Computed values

Q: What does AM05 give for Ga6AlAs7 [I-4m2] (remark: doubtful: it includes the strain energy of another functional's geometry)?
A: The formation energy is -0.34 eV/atom.

Task: estimate the rVV10 result for HfSeTe [C2/m].
Answer: formation energy -1.01 eV/atom

Task: estimate the optB88-vdW result for Ba2SnOS3 [Immm].
Answer: formation energy -1.89 eV/atom

Task: estimate the r²SCAN result for Al4P2AsSb [I-4].
Answer: formation energy -0.57 eV/atom

Q: What does r²SCAN give for In5N3As2 [C2]?
A: The formation energy is -0.09 eV/atom.

Q: What does PET-OMAD-S (machine-learned potential) give for Cd4ZnTe5 [I-4m2]?
A: The formation energy is -0.38 eV/atom.

Q: What does r2SCAN+SOC give for LaCaAuAg [F-43m]?
A: The formation energy is -0.60 eV/atom.

Q: What does HSE06 give for HfSn2 [I4/mmm] (remark: doubtful: it includes the strain energy of another functional's geometry)?
A: The formation energy is -0.16 eV/atom.

Task: estimate the TM result for MgPt2Zn2Ga2 [R-3m] (remark: doubtful: it includes the strain energy of another functional's geometry).
Answer: formation energy -0.50 eV/atom

Task: estimate the HSE06 result for FrK2TaO4 [I-42m].
Answer: formation energy -2.27 eV/atom

Task: estimate the r2SCAN-L result for ZrTiPd [P4/nmm].
Answer: formation energy -0.42 eV/atom

Task: estimate the PET-OMat-S (machine-learned potential) result for PtCu [P4mm].
Answer: formation energy -0.11 eV/atom

Q: What does HSE06 give for W3NbSi8 [P4/mmm] (remark: doubtful: it includes the strain energy of another functional's geometry)?
A: The formation energy is -0.40 eV/atom.

Q: What does MS-B86bl give for TaIrCoAl [P4mm]?
A: The formation energy is -0.61 eV/atom.

Q: What does WC give for RbAgTe [P63/mmc] (remark: doubtful: it includes the strain energy of another functional's geometry)?
A: The formation energy is -0.61 eV/atom.

Task: estimate the r²SCAN result for InAl4GaN6 [Cm].
Answer: formation energy -1.20 eV/atom

Task: estimate the LDA result for Na6OTe2 [Fm-3m].
Answer: formation energy -1.03 eV/atom

Task: estimate the LDA result for Cs2Na3LiAs2 [Pm].
Answer: formation energy -0.45 eV/atom

Q: What does r²SCAN give for Ruddlesden-Popper Sr3Fe2O6 [I4/mmm] (remark: not the ground state)?
A: The formation energy is -2.47 eV/atom.
Experiment gives it a formation enthalpy of -684.6 kcal/mol (298 K).

Task: estimate the r2SCAN+rVV10 result for GaBiS2 [P2/c] (remark: doubtful: it includes the strain energy of another functional's geometry).
Answer: formation energy -0.58 eV/atom

Task: estimate the PBEsol result for TiTa2Ru3 [P4/mmm].
Answer: formation energy -0.45 eV/atom

Q: What does PBEsol give for W3N [P6322]?
A: The formation energy is -0.14 eV/atom.

Q: What does SevenNet-l3i5 (machine-learned potential) give for MgPtPdAl [F-43m]?
A: The formation energy is -0.92 eV/atom.

Task: estimate the LDA result for AgAlCl3Br [P1].
Answer: formation energy -1.31 eV/atom

Task: estimate the PET-OMat-S (machine-learned potential) result for MgIn2Te4 [P-42m].
Answer: formation energy -0.50 eV/atom

Task: estimate the optPBE-vdW result for TaMnIrAl [F-43m].
Answer: formation energy -0.63 eV/atom

Task: estimate the HSE06 result for Cd2Hg2SeTe3 [P3m1].
Answer: formation energy -0.43 eV/atom

Q: What does GAM give for TaZr2TiN4 [Pmm2]?
A: The formation energy is -0.83 eV/atom.

Q: What does PET-OMat-S (machine-learned potential) give for V2Nb2CN3 [Pmm2]?
A: The formation energy is -0.90 eV/atom.

Q: What does HSE06 give for KZn4P3 [R-3m]?
A: The formation energy is -0.39 eV/atom.

Q: What does r²SCAN give for LiLuPtSn [F-43m]?
A: The formation energy is -0.98 eV/atom.

Task: estimate the r2SCAN+D3(BJ)-ATM result for SrBiO3 [R3].
Answer: formation energy -2.00 eV/atom